When OH on clean Ir(111) (coverage 0.98 per nm², intact) is calculated with vdW-DF2, the shortest bond from adsorbate O to surface Ir is 2.21 Å.